Crystal & Symmetry & Theory & Result \\
\hline
Ru2VGa & P4/mmm & r2SCAN & absorption of a small sphere in water (400 to 700 nm) 6.2 μm²/μm³; absorption of a small sphere in water (700 to 1350 nm) 2.4 μm²/μm³ \\
CuFeAlSe$_4$ & P4$_1$22, no. 91 & r2SCAN & formation energy -0.53 eV per atom \\